First-principles data

Formula; Case; Functional; d_avg of the Sb–host bonds with Sb in atomic layer 6 [angstrom]; Mean length of the Sb atom's bonds to the host (in the ninth atomic layer) [Å]
clean strained-Si (001) surface (2×1, +1.5% in-plane strain); neutral Sb atom on Si's site, surface cell area 2.44 nm²; r²SCAN+rVV10; 2.57; 2.57